First-principles data

formula  symmetry  case  functional  result
TiTaAl2  P4/mmm  -  OFR2  V/N 16.0 Å^3/atom
rhombohedral NaLiPt<sub>4</sub>Al<sub>8</sub>  R-3m  -  r²SCAN  bulk modulus 66 GPa
NaLuSiO4  Pnma  (001) surface  r²SCAN  surface formation energy 1.02 J/m^2
Ba2Ru2Cu4P5  P4/mmm  -  r²SCAN  formation energy -0.69 eV atom⁻¹